Relaxed structures from a DFT study of In on Au's site at the 1/2⟨110⟩ 60° dislocation in Au (Fm-3m)

They can include metastable forms and reference structures, such as a clean host or a free molecule. Learned potentials proposed many of the starting structures, and made any amorphous part.

The defect in the dipole's cell (Au629In), relaxed in PBEsol with the first 423 atoms held:
630
Lattice="43.9403 0 -0.7218 1.2405 28.2963 0.7132 0 0 8.6613" pbc="T T T"
Au 20.598 1.246 -0.286
Au 22.343 3.484 -0.265
Au 42.462 10.467 -0.264
Au 44.093 12.923 -0.321
Au 29.203 5.614 -0.243
Au 34.266 5.583 -0.192
Au 24.117 5.735 -0.234
Au 30.933 7.942 -0.177
Au 25.957 8.037 -0.189
Au 40.888 8.031 -0.162
Au 37.557 10.347 -0.157
Au 39.202 12.779 -0.186
Au 41.219 1.049 -0.068
Au 39.33 5.637 -0.109
Au 35.922 7.942 -0.146
Au 32.637 10.303 -0.128
Au 27.719 10.375 -0.126
Au 42.842 3.41 -0.025
Au 24.541 12.894 -0.036
Au 21.354 15.452 0.074
Au 19.93 20.302 0.224
Au 3.418 10.666 0.269
Au 1.867 8.208 0.388
Au 1.799 15.387 0.369
Au 20.11 27.293 0.397
Au 0.494 5.775 0.713
Au 44.384 24.811 0.692
Au 2.457 1.239 0.805
Au 4.097 3.591 0.917
Au 7.662 1.351 1.085
Au 18.012 1.334 1.193
Au 12.848 1.4 1.218
Au 19.751 3.582 1.217
Au 31.735 5.588 1.218
Au 26.666 5.664 1.198
Au 21.545 5.822 1.233
Au 5.761 5.899 1.224
Au 43.357 8.107 1.224
Au 40.011 10.398 1.245
Au 41.647 12.837 1.196
Au 43.294 15.285 1.17
Au 9.334 3.659 1.262
Au 14.542 3.7 1.284
Au 36.798 5.597 1.295
Au 16.305 5.97 1.303
Au 33.429 7.931 1.283
Au 28.44 7.978 1.257
Au 38.409 7.977 1.301
Au 23.492 8.119 1.263
Au 18.646 8.322 1.307
Au 30.175 10.324 1.317
Au 35.1 10.313 1.308
Au 25.274 10.454 1.323
Au 43.805 1.14 1.448
Au 40.27 3.332 1.357
Au 41.872 5.698 1.374
Au 11.007 5.981 1.366
Au 9.122 8.33 1.445
Au 13.89 8.419 1.369
Au 20.42 10.669 1.357
Au 15.572 10.831 1.417
Au 22.11 13.006 1.426
Au 10.721 10.801 1.496
Au 12.356 13.234 1.533
Au 17.24 13.196 1.471
Au 18.917 15.545 1.533
Au 4.005 22.616 1.545
Au 2.067 27.171 1.468
Au 5.866 10.718 1.619
Au 7.485 13.149 1.627
Au 9.132 15.587 1.625
Au 14.023 15.634 1.564
Au 20.619 17.889 1.6
Au 10.79 18.008 1.618
Au 15.715 18.008 1.606
Au 7.477 20.34 1.625
Au 12.456 20.394 1.639
Au 9.081 22.722 1.625
Au 5.604 24.982 1.56
Au 7.237 27.334 1.633
Au 4.296 8.295 1.67
Au 4.246 15.476 1.737
Au 5.88 17.917 1.686
Au 2.531 20.204 1.712
Au 17.445 20.357 1.665
Au 14.144 22.739 1.703
Au 19.211 22.674 1.725
Au 10.732 25.063 1.705
Au 0.971 10.565 1.813
Au 2.598 13.026 1.765
Au 0.98 17.745 1.847
Au 20.953 24.951 1.775
Au 15.841 25.058 1.786
Au 12.407 27.382 1.825
Au 17.54 27.356 1.858
Au 43.414 27.073 2.108
Au 1.488 3.501 2.22
Au 3.093 5.848 2.314
Au 5.052 1.319 2.366
Au 20.598 1.246 2.601
Au 10.262 1.38 2.627
Au 22.343 3.484 2.622
Au 6.723 3.623 2.591
Au 29.203 5.614 2.644
Au 42.462 10.467 2.623
Au 44.093 12.923 2.566
Au 44.024 20.101 2.555
Au 15.429 1.388 2.66
Au 11.938 3.695 2.737
Au 17.148 3.66 2.698
Au 34.266 5.583 2.695
Au 24.117 5.735 2.653
Au 18.942 5.908 2.709
Au 30.933 7.942 2.711
Au 35.922 7.942 2.741
Au 25.957 8.037 2.698
Au 40.888 8.031 2.725
Au 21.054 8.219 2.725
Au 37.557 10.347 2.73
Au 39.202 12.779 2.701
Au 41.219 1.049 2.819
Au 39.33 5.637 2.779
Au 8.383 5.939 2.796
Au 13.651 5.997 2.784
Au 11.514 8.386 2.846
Au 16.263 8.397 2.781
Au 32.637 10.303 2.759
Au 27.719 10.375 2.761
Au 22.843 10.556 2.78
Au 17.998 10.77 2.828
Au 42.842 3.41 2.863
Au 13.146 10.839 2.897
Au 24.541 12.894 2.851
Au 19.678 13.114 2.891
Au 14.798 13.238 2.943
Au 1.439 22.538 2.922
Au 3.031 24.902 2.941
Au 6.713 8.3 2.967
Au 8.297 10.752 2.992
Au 9.92 13.196 3.019
Au 21.354 15.452 2.961
Au 11.576 15.624 3.033
Au 16.472 15.608 2.99
Au 18.173 17.963 3.049
Au 6.548 22.679 3.028
Au 4.653 27.264 2.984
Au 5.044 13.1 3.134
Au 6.69 15.538 3.118
Au 8.333 17.971 3.086
Au 13.252 18.023 3.052
Au 4.998 20.283 3.091
Au 19.93 20.302 3.111
Au 9.963 20.378 3.069
Au 14.952 20.387 3.098
Au 11.613 22.74 3.112
Au 8.168 25.039 3.072
Au 3.418 10.666 3.156
Au 3.428 17.845 3.199
Au 16.676 22.719 3.165
Au 18.393 25.019 3.232
Au 13.289 25.069 3.204
Au 9.827 27.364 3.191
Au 1.867 8.208 3.275
Au 1.799 15.387 3.256
Au 20.11 27.293 3.284
Au 14.975 27.384 3.3
Au 0.494 5.775 3.6
Au 44.384 24.811 3.579
Au 2.457 1.239 3.692
Au 4.097 3.591 3.804
Au 7.662 1.351 3.972
Au 18.012 1.334 4.08
Au 12.848 1.4 4.105
Au 19.751 3.582 4.104
Au 9.334 3.659 4.149
Au 31.735 5.588 4.105
Au 26.666 5.664 4.085
Au 21.545 5.822 4.12
Au 5.761 5.899 4.111
Au 28.44 7.978 4.144
Au 43.357 8.107 4.111
Au 40.011 10.398 4.132
Au 41.647 12.837 4.083
Au 43.294 15.285 4.057
Au 40.27 3.332 4.244
Au 14.542 3.7 4.171
Au 36.798 5.597 4.182
Au 16.305 5.97 4.191
Au 33.429 7.931 4.17
Au 38.409 7.977 4.188
Au 23.492 8.119 4.15
Au 18.646 8.322 4.194
Au 30.175 10.324 4.204
Au 35.1 10.313 4.195
Au 25.274 10.454 4.21
Au 20.42 10.669 4.245
Au 43.805 1.14 4.335
Au 41.872 5.698 4.261
Au 11.007 5.981 4.253
Au 9.122 8.33 4.332
Au 13.89 8.419 4.257
Au 15.572 10.831 4.304
Au 22.11 13.006 4.313
Au 10.721 10.801 4.383
Au 12.356 13.234 4.42
Au 17.24 13.196 4.358
Au 18.917 15.545 4.42
Au 4.005 22.616 4.433
Au 5.604 24.982 4.447
Au 2.067 27.171 4.355
Au 5.866 10.718 4.506
Au 7.485 13.149 4.514
Au 9.132 15.587 4.512
Au 14.023 15.634 4.451
Au 20.619 17.889 4.487
Au 10.79 18.008 4.505
Au 15.715 18.008 4.493
Au 7.477 20.34 4.512
Au 12.456 20.394 4.526
Au 9.081 22.722 4.512
Au 7.237 27.334 4.52
Au 4.296 8.295 4.557
Au 4.246 15.476 4.624
Au 5.88 17.917 4.573
Au 2.531 20.204 4.599
Au 17.445 20.357 4.552
Au 14.144 22.739 4.59
Au 19.211 22.674 4.612
Au 10.732 25.063 4.592
Au 0.971 10.565 4.7
Au 2.598 13.026 4.652
Au 0.98 17.745 4.734
Au 20.953 24.951 4.662
Au 15.841 25.058 4.673
Au 12.407 27.382 4.712
Au 17.54 27.356 4.746
Au 43.414 27.073 4.996
Au 1.488 3.501 5.107
Au 3.093 5.848 5.201
Au 5.052 1.319 5.253
Au 44.024 20.101 5.442
Au 20.598 1.246 5.488
Au 10.262 1.38 5.514
Au 15.429 1.388 5.547
Au 22.343 3.484 5.51
Au 6.723 3.623 5.478
Au 29.203 5.614 5.531
Au 24.117 5.735 5.54
Au 42.462 10.467 5.51
Au 44.093 12.923 5.453
Au 11.938 3.695 5.624
Au 17.148 3.66 5.586
Au 34.266 5.583 5.582
Au 18.942 5.908 5.596
Au 30.933 7.942 5.598
Au 35.922 7.942 5.628
Au 25.957 8.037 5.586
Au 40.888 8.031 5.612
Au 21.054 8.219 5.612
Au 32.637 10.303 5.647
Au 37.557 10.347 5.617
Au 27.719 10.375 5.648
Au 39.202 12.779 5.588
Au 41.219 1.049 5.706
Au 39.33 5.637 5.666
Au 8.383 5.94 5.683
Au 13.651 5.997 5.671
Au 11.514 8.386 5.733
Au 16.263 8.397 5.668
Au 22.843 10.556 5.667
Au 17.998 10.77 5.715
Au 24.541 12.894 5.738
Au 42.842 3.41 5.75
Au 13.145 10.839 5.784
Au 19.678 13.114 5.778
Au 14.798 13.238 5.83
Au 21.354 15.452 5.848
Au 1.439 22.538 5.809
Au 3.031 24.902 5.828
Au 6.713 8.3 5.855
Au 8.297 10.752 5.879
Au 9.92 13.196 5.906
Au 11.576 15.624 5.92
Au 16.472 15.608 5.877
Au 13.252 18.023 5.939
Au 18.173 17.963 5.936
Au 6.548 22.679 5.916
Au 4.653 27.264 5.871
Au 3.418 10.666 6.043
Au 5.044 13.1 6.021
Au 6.69 15.538 6.005
Au 8.333 17.971 5.973
Au 4.998 20.283 5.978
Au 19.93 20.302 5.998
Au 9.963 20.378 5.956
Au 14.952 20.387 5.985
Au 11.613 22.74 5.999
Au 8.168 25.039 5.959
Au 1.799 15.387 6.143
Au 3.428 17.845 6.086
Au 16.676 22.719 6.052
Au 18.393 25.019 6.119
Au 13.289 25.069 6.091
Au 9.827 27.364 6.078
Au 1.867 8.208 6.162
Au 20.11 27.293 6.171
Au 14.975 27.384 6.187
Au 0.494 5.775 6.487
Au 44.384 24.811 6.466
Au 2.457 1.239 6.579
Au 4.097 3.591 6.692
Au 7.662 1.351 6.859
Au 43.294 15.285 6.944
Au 18.012 1.334 6.968
Au 12.848 1.4 6.992
Au 19.751 3.582 6.991
Au 9.334 3.659 7.037
Au 31.735 5.588 6.992
Au 26.666 5.664 6.973
Au 21.545 5.822 7.007
Au 5.761 5.899 6.998
Au 28.44 7.978 7.031
Au 23.492 8.119 7.038
Au 43.357 8.107 6.999
Au 40.011 10.398 7.019
Au 41.647 12.837 6.971
Au 40.27 3.332 7.131
Au 14.542 3.7 7.058
Au 36.798 5.597 7.069
Au 41.872 5.698 7.149
Au 11.007 5.981 7.14
Au 16.305 5.97 7.078
Au 33.429 7.931 7.057
Au 38.409 7.977 7.075
Au 18.646 8.322 7.081
Au 13.89 8.419 7.144
Au 30.175 10.324 7.091
Au 35.1 10.313 7.083
Au 25.274 10.454 7.098
Au 20.42 10.669 7.131
Au 43.805 1.14 7.223
Au 9.122 8.33 7.219
Au 15.572 10.831 7.191
Au 22.11 13.006 7.2
Au 17.24 13.196 7.245
Au 2.067 27.171 7.242
Au 10.721 10.801 7.27
Au 12.356 13.234 7.307
Au 18.917 15.545 7.307
Au 14.023 15.634 7.338
Au 4.005 22.616 7.32
Au 5.604 24.982 7.334
Au 4.296 8.295 7.444
Au 5.866 10.718 7.393
Au 7.485 13.149 7.402
Au 9.132 15.587 7.399
Au 20.619 17.889 7.374
Au 10.79 18.008 7.392
Au 15.715 18.008 7.38
Au 7.477 20.34 7.399
Au 12.456 20.394 7.413
Au 17.445 20.357 7.439
Au 9.081 22.722 7.399
Au 7.237 27.334 7.407
Au 2.598 13.026 7.539
Au 4.246 15.476 7.511
Au 5.88 17.917 7.461
Au 2.531 20.204 7.486
Au 14.144 22.739 7.477
Au 19.211 22.674 7.499
Au 20.953 24.951 7.549
Au 10.732 25.063 7.479
Au 0.971 10.565 7.586
Au 0.98 17.745 7.621
Au 15.841 25.058 7.56
Au 12.407 27.382 7.599
Au 17.54 27.356 7.633
Au 43.414 27.073 7.883
Au 1.488 3.502 7.994
Au 5.052 1.319 8.14
Au 3.093 5.848 8.088
Au 44.024 20.101 8.33
Au 10.262 1.38 8.401
Au 15.429 1.388 8.434
Au 6.723 3.623 8.365
Au 11.938 3.695 8.511
Au 17.148 3.66 8.472
Au 18.942 5.908 8.483
Au 21.054 8.219 8.499
Au 8.383 5.939 8.569
Au 13.651 5.997 8.558
Au 11.514 8.386 8.62
Au 16.263 8.397 8.555
Au 22.843 10.556 8.554
Au 17.998 10.77 8.602
Au 6.713 8.3 8.741
Au 13.146 10.839 8.671
Au 19.678 13.114 8.665
Au 14.798 13.238 8.717
Au 1.439 22.538 8.695
Au 3.031 24.902 8.715
Au 8.297 10.752 8.766
Au 9.92 13.196 8.793
Au 11.576 15.624 8.807
Au 16.472 15.608 8.764
Au 13.252 18.023 8.826
Au 18.173 17.963 8.823
Au 9.963 20.378 8.843
Au 6.548 22.679 8.802
Au 8.168 25.039 8.846
Au 4.653 27.264 8.757
Au 5.044 13.1 8.908
Au 6.69 15.538 8.892
Au 8.333 17.971 8.86
Au 4.998 20.283 8.865
Au 14.952 20.387 8.872
Au 11.613 22.74 8.886
Au 16.676 22.719 8.939
Au 3.428 17.845 8.973
Au 18.393 25.019 9.006
Au 13.289 25.069 8.977
Au 9.827 27.364 8.965
Au 14.975 27.384 9.074
Au 30.901 0.942 -0.348
Au 25.763 1.052 -0.341
Au 27.485 3.319 -0.297
Au 32.589 3.254 -0.266
Au 36.05 0.96 -0.243
Au 40.848 15.211 -0.198
Au 42.473 17.645 -0.217
Au 37.706 3.284 -0.148
Au 29.42 12.725 -0.063
Au 34.317 12.696 -0.103
Au 35.973 15.121 -0.085
Au 37.593 17.563 -0.052
Au 31.094 15.087 -0.01
Au 26.215 15.227 0.038
Au 32.748 17.476 0.042
Au 39.18 20.005 -0.025
Au 27.893 17.566 0.108
Au 23.051 17.788 0.148
Au 34.382 19.929 0.1
Au 29.614 19.929 0.167
Au 24.83 20.125 0.213
In 32.262 22.32 0.172
Au 26.899 22.436 0.24
Au 37.538 22.38 0.169
Au 33.964 24.624 0.219
Au 21.755 22.606 0.276
Au 28.702 24.683 0.258
Au 23.523 24.865 0.314
Au 30.443 26.944 0.294
Au 35.622 26.946 0.338
Au 25.27 27.104 0.342
Au 39.175 24.698 0.381
Au 42.781 22.465 0.601
Au 40.824 27.007 0.565
Au 33.467 0.937 1.128
Au 28.335 0.981 1.088
Au 23.183 1.147 1.127
Au 30.038 3.273 1.153
Au 35.143 3.258 1.228
Au 24.921 3.392 1.158
Au 38.635 0.99 1.297
Au 36.761 12.731 1.306
Au 38.407 15.165 1.308
Au 40.026 17.592 1.32
Au 41.596 20.016 1.271
Au 31.869 12.691 1.364
Au 26.977 12.795 1.393
Au 33.537 15.084 1.401
Au 35.172 17.516 1.445
Au 28.653 15.139 1.46
Au 23.785 15.341 1.501
Au 30.32 17.495 1.522
Au 36.771 19.987 1.503
Au 25.475 17.676 1.575
Au 31.991 19.897 1.582
Au 27.238 20.024 1.64
Au 34.936 22.345 1.592
Au 22.393 20.223 1.666
Au 29.513 22.366 1.658
Au 24.316 22.523 1.705
Au 31.312 24.626 1.674
Au 36.57 24.67 1.71
Au 26.107 24.769 1.732
Au 33.024 26.917 1.739
Au 40.141 22.414 1.754
Au 27.856 27.013 1.758
Au 22.686 27.204 1.815
Au 38.221 26.973 1.878
Au 41.781 24.731 2.007
Au 30.9 0.941 2.538
Au 25.762 1.054 2.546
Au 36.044 0.954 2.644
Au 27.484 3.32 2.59
Au 32.588 3.254 2.621
Au 37.704 3.282 2.74
Au 40.848 15.211 2.689
Au 42.473 17.645 2.67
Au 29.421 12.726 2.824
Au 34.317 12.695 2.783
Au 35.973 15.121 2.803
Au 37.595 17.563 2.835
Au 31.095 15.089 2.877
Au 26.216 15.229 2.925
Au 32.75 17.477 2.931
Au 39.178 20.006 2.862
Au 27.895 17.57 2.995
Au 23.051 17.788 3.035
Au 34.373 19.938 2.987
Au 29.62 19.936 3.058
Au 24.83 20.126 3.1
Au 32.21 22.331 3.06
Au 26.897 22.438 3.131
Au 37.534 22.379 3.062
Au 33.939 24.62 3.108
Au 28.703 24.686 3.148
Au 21.753 22.606 3.162
Au 23.522 24.865 3.201
Au 35.61 26.934 3.225
Au 30.436 26.952 3.185
Au 25.269 27.105 3.229
Au 39.168 24.696 3.268
Au 42.783 22.465 3.487
Au 40.82 27.005 3.452
Au 33.465 0.934 4.015
Au 28.332 0.986 3.977
Au 23.183 1.147 4.014
Au 30.039 3.272 4.04
Au 24.921 3.392 4.045
Au 35.142 3.257 4.115
Au 38.632 0.987 4.183
Au 36.761 12.73 4.193
Au 38.408 15.166 4.195
Au 40.026 17.592 4.207
Au 41.595 20.016 4.158
Au 31.869 12.692 4.251
Au 26.977 12.795 4.28
Au 28.652 15.14 4.347
Au 33.539 15.082 4.288
Au 35.173 17.519 4.331
Au 23.785 15.34 4.388
Au 30.321 17.497 4.408
Au 36.766 19.99 4.389
Au 25.474 17.676 4.462
Au 31.998 19.9 4.467
Au 27.238 20.023 4.525
Au 34.894 22.34 4.47
Au 29.536 22.367 4.54
Au 22.393 20.223 4.554
Au 40.147 22.414 4.64
Au 24.308 22.524 4.593
Au 31.314 24.63 4.558
Au 36.553 24.658 4.596
Au 26.106 24.77 4.619
Au 33.02 26.918 4.628
Au 27.853 27.015 4.645
Au 22.685 27.204 4.702
Au 38.211 26.966 4.765
Au 41.782 24.732 4.894
Au 30.899 0.94 5.427
Au 25.762 1.053 5.434
Au 36.043 0.953 5.531
Au 27.484 3.32 5.479
Au 32.587 3.253 5.508
Au 37.704 3.281 5.626
Au 40.848 15.211 5.576
Au 42.473 17.645 5.557
Au 29.42 12.726 5.711
Au 34.317 12.695 5.672
Au 35.973 15.121 5.689
Au 37.594 17.564 5.722
Au 39.178 20.006 5.748
Au 31.095 15.089 5.764
Au 26.216 15.229 5.812
Au 32.75 17.476 5.814
Au 27.895 17.57 5.882
Au 23.051 17.788 5.922
Au 29.621 19.936 5.94
Au 34.375 19.939 5.876
Au 32.215 22.329 5.937
Au 37.537 22.379 5.938
Au 24.83 20.127 5.987
Au 26.895 22.437 6.009
Au 33.941 24.62 5.991
Au 28.703 24.686 6.029
Au 21.753 22.606 6.051
Au 23.522 24.865 6.089
Au 30.437 26.948 6.068
Au 35.608 26.934 6.112
Au 25.269 27.105 6.117
Au 39.172 24.696 6.154
Au 40.822 27.006 6.338
Au 42.782 22.465 6.375
Au 33.464 0.936 6.902
Au 28.335 0.98 6.864
Au 23.183 1.146 6.901
Au 30.038 3.273 6.927
Au 24.921 3.392 6.932
Au 35.142 3.257 7.002
Au 41.596 20.015 7.045
Au 38.636 0.99 7.07
Au 31.869 12.691 7.138
Au 36.761 12.731 7.08
Au 38.407 15.166 7.082
Au 40.026 17.592 7.094
Au 26.977 12.795 7.167
Au 28.652 15.139 7.234
Au 33.537 15.084 7.175
Au 35.172 17.517 7.216
Au 23.785 15.341 7.275
Au 30.319 17.496 7.295
Au 25.475 17.677 7.349
Au 36.772 19.988 7.275
Au 34.934 22.345 7.349
Au 31.995 19.894 7.35
Au 27.238 20.024 7.411
Au 22.393 20.223 7.441
Au 29.513 22.367 7.421
Au 31.315 24.616 7.446
Au 40.143 22.413 7.527
Au 24.315 22.523 7.48
Au 36.572 24.669 7.481
Au 26.107 24.769 7.505
Au 33.022 26.915 7.516
Au 27.856 27.012 7.533
Au 22.686 27.204 7.589
Au 38.221 26.973 7.651
Au 41.783 24.731 7.781
